gaseous HfF(NH2), name: amidofluorohafnium by PBE0-D3(BJ)//ωB97X-D3(BJ) (remark: not checked against measurements; the spin-orbit correction may lower a closed shell slightly too much) => vertical ionization energy 7.06 eV, adiabatic ionization energy 6.73 eV, vertical electron affinity 0.46 eV, adiabatic electron affinity 0.49 eV
gaseous Hf(OMe)4(PH3), name: tetramethoxo(phosphine)hafnium by ωB97M-V//ωB97X-D3(BJ) (remark: not checked against measurements) => vertical ionization energy 9.30 eV, adiabatic ionization energy (the cation is rearranged) 7.64 eV
gaseous BaBr, name: barium monobromide by PBE0-D3(BJ)//ωB97X-D3(BJ) (remark: not checked against measurements) => vertical ionization energy 5.01 eV, adiabatic ionization energy 5.01 eV, vertical electron affinity 0.91 eV, adiabatic electron affinity 0.97 eV, anion vertical detachment energy 0.96 eV
gaseous TiCl(NMe2)2, name: chlorobis(dimethylamido)titanium by PBE0-D3(BJ)//ωB97X-D3(BJ) (remark: not checked against measurements) => vertical ionization energy 6.66 eV, adiabatic ionization energy 6.51 eV, vertical electron affinity 0.06 eV